DFT results

| Formula | Space group | Case | Theory | Remark | Result | experiment |
|---|---|---|---|---|---|---|
| Ca2Cu3O5 (calcium copper oxide) | Cmmm | - | a learned potential, quasi-harmonic to first order, on a structure that the potential relaxed and DFT didn't | - | average linear thermal expansion coefficient at 300 K (machine-learning potential) 12.2 ppm/K; average Grüneisen parameter at 300 K from a machine-learning potential 1.41; thermal pressure coefficient αK_T at 300 K (MLIP) 4.04 MPa/K; lattice thermal expansion coefficient (1/a)(da/dT) at 300 K with an ML potential 6.5 ppm/K; coefficient of thermal expansion in the b direction at 300 K calculated with a machine learning interatomic potential 5.7 ppm/K; linear thermal expansion coefficient αc at 300 K calculated with a machine learning interatomic potential 24.2 ppm/K | - |
| Sc4ZrAu5 | P4/m | - | DFT (r2SCAN) | - | energetic preference for ferromagnetism over the lowest-lying alternative ordering -5 meV per magnetic atom | - |
| Y3InN2 | P63/mmc | - | linear response in r²SCAN | - | electron-phonon coupling constant λ 0.57 | - |
| MgPtTeO6 | P-31c | - | hybrid DFT (HSE06) | - | heat of formation -1.3 eV/atom | - |
| Ag2Sn2Ge3P6 | I-42m | temperature: 300 | r²SCAN+rVV10 | - | relative weight of four-phonon processes in the scattering of heat-conducting phonons at 300 K (r2SCAN Boltzmann transport) 9.6 %; phonon mean free path at which the normalized cumulative κL reaches 0.5 (BTE with r2SCAN, T = 300 K) 38.5 nm | - |
| SrLa2Ta2O3N4 | Cmc21 | - | rev-vdW-DF2 | - | calculated density 8.09 g/cm^3; formation energy with respect to competing phases 35 meV/atom | - |
| KAl11O17 (potassium aluminum oxide) | P63/mmc | - | DFT (r2SCAN) | - | calculated density 3.27 g/cm^3; formation energy with respect to competing phases -10 meV/atom; crystal binding energy relative to isolated atoms 6.31 eV/atom | density = 3.3 g/cm³ (β-alumina) |
| pyrite-type tin dioxide | - | - | DFT (r2SCAN) | - | net spin moment 0.0 μB/atom | - |
| NaAu | Fm-3m | (210) surface | DFT (r2SCAN) | perhaps lowered by a distortion | surface energy 0.2 J m⁻² | - |
| Re3Si4Te3 | Im-3m | - | HSEsol | - | ion-clamped dielectric constant 18.84; lowest optical phonon frequency at Γ 108 cm-1; ω_max(Γ) with LO–TO splitting 391 cm-1 | - |
| MoB3 | R-3m | - | DFT (r2SCAN) | - | λ⟨ω²⟩ (r2SCAN, with any SOC correction) 1008 meV²; ω_log (r2SCAN, with any SOC correction) 47.9 meV | - |
| KNaGa2Sb8 | Pmn21 | temperature: 600, bands: hse06, carriers: electrons, doping: 19 | r²SCAN's bands fitted to HSE06's (with spin-orbit coupling) | - | HSE06+SOC band gap of the bands used 0.68 eV | - |
| Cr(IO3)(SeO3) | P3 | - | r²SCAN+U, for one domain at 0 K | - | magnitude of d33 along [001] 35.1 pC/N | - |
| BaSi2 | I41/amd | - | r²SCAN+rVV10 | - | modulus of rigidity (G) 23 GPa; modulus of elasticity 60 GPa | - |
| Ba3Al2Sb4 | Pnnm | temperature: 900, bands: hse06, carriers: holes, doping: 19 | strained cells' stresses (r²SCAN) | - | longitudinal elastic constant cl (input to AMSET) 56 GPa | - |
| P4Se3 (tetraphosphorus triselenide) | R3m | - | r²SCAN+rVV10 | - | calculated density 3.25 g/cm^3; formation energy with respect to competing phases 26 meV/atom; crystal binding energy relative to isolated atoms 3.23 eV/atom | - |